Computed values

tetragonal ZrNiCuSi$_2$ in I$\bar{4}$m2, +2.4% uniaxial strain along [100]
functional: r2SCAN
density of states within about 0.2 eV of the Fermi level: 0.266 states/eV per atom
energy relative to the unstrained cell: 5.052 meV/atom
uniaxial stress, positive in tension: 4.878 GPa

rhombohedral Hf$_2$NbMo$_3$ in R$\bar{3}$m
functional: PET-OMAD-S (machine-learned potential)
elastic constant C44: 40.62 GPa
Poisson's ratio (Hill average): 0.377
longitudinal speed of sound in a polycrystal: 4.506 km/s
transverse speed of sound in a polycrystal: 2.002 km/s
elastic Debye temperature: 256.8 K